Computed values

Compound & System & Method & Remark & Ga 2p chemical shift in binding energy, referenced to the average of all Ga sites in the defect-free film [eV] \\
\hline
amorphous gallium zinc oxide with an atomic Ga:Zn ratio of 1:1 & Ga atom (neighbours O at 1.81, 1.82, 1.83 and 1.86 Å; nearest metal Zn at 2.81 Å; 2.29 Å from the defect) at interstitial H (charge +1; as a hydroxyl; nearest metals Ga at 2.3 Å, Ga at 2.3 Å, Zn at 2.4 Å, Ga at 2.7 Å and Zn at 3.0 Å) & HSE06 ΔSCF on r2SCAN geometries & not checked against measurements; a learned potential made the glass; includes a lasting rearrangement of the glass; without the cell's charged background, about 0.2 eV higher per unit of positive charge & -0.15 \\